Computed values

Crystal  Space group  System  Theory  Remark  Magnetization M [μ_B/atom]  experiment
Gd2Si2O7  C2/m  +1.5% biaxial strain in the (100) plane  DD-RSH-CAM  -  1.3  -
NiIr$_{2}$  P$\bar{3}$m1, No. 164  using the RuIr$_{2}$ cell parameters  HSE06  -  0.4  -
BaMnSO  P21/m  -1% biaxial strain in the (010) plane  AK13  -  0.0  -
CoO  Cmc21  -  HSE06  doubtful: it relaxed to a cell whose proportions differ from the given one's by over 8%  0.0  -
MnSn$_{2}$  P4/mmm, No. 123  -  r2SCAN  not the ground state  1.3  -
NiCo  Fddd, No. 70  -  LDA  -  1.1  Co0.5Ni0.5 (alloy, Fm-3m): saturation moment per atom = 1.14 μB
BaRhSbO$_{6}$  P312, No. 149  -  PBEsol  -  0.2  -
Y$_{2}$VCu$_{3}$  R$\bar{3}$m, No. 166  -  HSE12s  -  0.7  -
Hf$_{2}$ZrTa$_{3}$Mn$_{6}$  Cmmm, No. 65  -  r2SCAN  -  0.1  -
NaPVO4  I-4  on the lattice of NaBVO4  r2SCAN+D3(BJ)  -  0.4  -
Mn$_{2}$SiMoC$_{4}$  P3m1, No. 156  -  LAK  -  0.8  -
MnZnSe$_{2}$  P$\bar{4}$m2, No. 115  -  LDA+U  -  0.0  -
MnCoNi$_{4}$  Pmm2, No. 25  pressurized to 20 GPa  PBEsol  -  0.7  -
MnGaSn  I4mm, No. 107  (001) biaxial strain, ε = +1%  LDA  -  0.0  -
Ag$_{2}$NiGeS$_{4}$  I$\bar{4}$, No. 82  -  PBEsol  -  0.2  -
α-Sr2VO4  I4/mmm  +3% biaxial strain in the (001) plane  r2SCAN+SOC  -  0.1  -
IrNi$_{5}$  Cmmm, No. 65  (010) biaxial strain, ε = -2.25%  BEEF-vdW  -  0.6  -
Co3IrNi  Cm  -  PBEsol  -  1.1  -
Ir$_{4}$Co  R$\bar{3}$m, No. 166  -  AM05  -  0.3  -
paramontroseite VO2  Pnma  +1.2% biaxial strain in the (010) plane  r2SCAN+rVV10  -  0.3  -
ilmenite-type ZnMnO$_{3}$  -  -  HSE06  -  0.6  -
Cr$_{2}$FeCoAl$_{8}$  I4/mmm, No. 139  -  HISS  not the ground state  0.5  -
MoCo$_{5}$  P$\bar{6}$2m, No. 189  -  WC  -  0.7  -
MnN  I4/mmm, No. 139  -  vdW-DF-cx  -  0.0  -
MnPb$_{2}$  I4/mcm, No. 140  shear strain of +4.5% between the [110] and [001] directions  optB86b-vdW  -  0.0  -
BaSr$_{2}$CoSi$_{2}$O$_{8}$  P$\bar{3}$m1, No. 164  -  r2SCAN+rVV10  -  0.2  -
MnO₆Sr₂W  I4/m  -  EV93  not the ground state  0.5  -
CrSbF$_{6}$  R$\bar{3}$, No. 148  -  AM05+U  -  0.4  -
GdCo$_{3}$B$_{2}$  P6/mmm, No. 191  -  PBEsol+SOC  -  1.1  saturation moment per atom = 1.08 μB
CoBi$_{2}$O$_{6}$  P$\bar{3}$1m, No. 162  uniaxially strained by +2.4% along [0001], zero transverse strain  LDA+U  -  0.3  -
FeCoNi2  P4/mmm  +2% biaxial strain in the (001) plane  r2SCAN+SOC  -  1.5  -
MnIr$_{2}$  Cmmm, No. 65  -  LDA  -  0.2  -